## In7As5Sb2 (Cm, monoclinic)
r2SCAN meta-GGA results
theoretical gap between filled and empty levels: 0.000 eV

## YInSe3 (100) (P21/m, monoclinic), 13.9 Å thick layer
DFT-LDA results
theoretical band gap: 1.52 eV

## Au5SiSb (P4/mmm, tetragonal), neutral Au_Si defect, supercell size: 28 atoms
DFT (PBEsol) results
density of states within about 0.4 eV of the Fermi level: 0.294 states/eV per atom

## Zr2MoRh (P4/mmm, tetragonal), neutral V_Mo defect, supercell size: 32 atoms
r2SCAN meta-GGA results
density of states within about 0.4 eV of the Fermi level: 0.860 states/eV per atom

## Ga2Al4AsSb5 (C2, monoclinic), neutral Sb_Al defect (next to 4 Sb), supercell size: 36 atoms
r2SCAN+D3(BJ)-ATM results
net spin moment of the cell: 0.000 μB
largest spin moment on one atom: 0.000 μB

## Ga2SSe2 (I41md, tetragonal), neutral S_Se defect, supercell size: 50 atoms
r2SCAN meta-GGA results
mean outward shift of the defect site's first shell of neighbours: -0.043 Å
largest shift of a host atom: 0.082 Å

## ordered TaW4.5Mo0.5, thin film exposing the (10-10) face, approximately 8 Å thick, {211} in cubic notation, with cobalt replacing the outermost tungsten
HSE06 hybrid DFT results
theoretical band gap: 0.00 eV

## Ra2TeH2, thin film exposing the (101) face, slab thickness of about 8 Å, indexed in the ordered cell, H atoms nearest the surface replaced with Cl
DFT (PBEsol) results
electron affinity: 1.33 eV